Calculated properties

compound  system  method  remark  result
the reaction Rh(acac)3* → Rh(CH3C(O)CHC(CH2)O)(acac)2* + H* on Rh(111) precovered with 3.2 C2H5 per nm²  1.57 nm² cell, acac: acetylacetonate  harmonic transition-state theory on RPBE//rev-vdW-DF2  may be too fast, as any rise to the separated fragments isn't counted; the reactant is unbound in this method, so this means little  decadic logarithm of the forward rate coefficient in s⁻¹ at 200 °C 7.6; decadic logarithm of the forward rate coefficient in s⁻¹ at 300 °C 8.6; decadic logarithm of the forward rate coefficient in s⁻¹ at 400 °C 9.3
surface reaction Ir(CH2CHCH2)2(ads) + H(ads) → Ir(CH2CHCH2)(ads) + CH3CHCH2(ads) on Ir(100)  -  harmonic transition-state theory on optB88-vdW//rev-vdW-DF2  the same calculation in rev-vdW-DF2 missed its lab check on barriers; only an estimate, as no saddle converged  log10 of the forward rate coefficient in s⁻¹ per surface site at 200 °C, for unit coverages of the reactants -2.0; log10 of the forward rate coefficient in s⁻¹ per surface site at 300 °C, for unit coverages of the reactants 0.7; log10 of the forward rate coefficient in s⁻¹ per surface site at 400 °C, for unit coverages of the reactants 2.5; log10 of the reverse rate coefficient in s⁻¹ per surface site at 300 °C, for unit coverages of the reacting species 3.4
surface reaction CH3OH_ads → CH3O_ads + H_ads on Mo(110) with 12.5 × 10¹⁴ cm⁻² of preadsorbed CO  1.12 nm² of surface per periodic cell  harmonic transition-state theory on optB88-vdW//rev-vdW-DF2  the same calculation in rev-vdW-DF2 missed its lab check on clean surfaces' barriers  decadic logarithm of the forward rate coefficient in s⁻¹ at 200 °C 7.5; decadic logarithm of the forward rate coefficient in s⁻¹ at 300 °C 8.4; decadic logarithm of the forward rate coefficient in s⁻¹ at 400 °C 9.0; log10 of the reverse rate coefficient in s⁻¹ per surface site at 300 °C, for unit coverages of the reacting species 1.3
the reaction Ru(EtCp)(dmpd)* → Ru(CH3C(CH)CHC(CH2)CH3)(EtCp)* + H* on Ru(10-15) precovered with 5.9 NH per nm²  1.69 nm² cell, dmpd: 2,4-dimethylpentadienyl  harmonic transition-state theory on r2SCAN+rVV10//rev-vdW-DF2  the same calculation in rev-vdW-DF2 missed its lab check on clean surfaces' barriers; the layer rearranges into a higher form than its reference, and a lower one may exist; the search may have missed a lower arrangement of the layer; may be too fast, as any rise to the separated fragments isn't counted  decadic logarithm of the forward rate coefficient in s⁻¹ at 200 °C 11.9; decadic logarithm of the forward rate coefficient in s⁻¹ at 300 °C 12.1; decadic logarithm of the forward rate coefficient in s⁻¹ at 400 °C 12.3; log10 γ (reaction probability per gas-phase collision with the surface, no blocking by the layer, 300 °C) 0.0
the reaction AlH(N(CH3)2)2* → AlH(N(CH3)2)* + N(CH3)2* on Al-terminated NiAl(100)  -  harmonic transition-state theory on optB88-vdW//rev-vdW-DF2  the same calculation in rev-vdW-DF2 missed its lab check on barriers  decadic logarithm of the forward rate coefficient in s⁻¹ at 200 °C 4.9; decadic logarithm of the forward rate coefficient in s⁻¹ at 300 °C 6.4; decadic logarithm of the forward rate coefficient in s⁻¹ at 400 °C 7.5; log10 of the reverse rate coefficient in s⁻¹ per surface site at 300 °C, for unit coverages of the reacting species 7.4; common logarithm of the reaction probability per molecule striking the surface from the gas at 300 °C 0.0